Calculated properties

- SnSi2O6 [C222], +1.5% equibiaxial strain in (001): PBEsol atomic volume 16.5 Å³/atom
- ordered Si2.25Ge0.75N4 [P1]: PET-OMat-S (machine-learned potential) formation energy per atom -0.90 eV per atom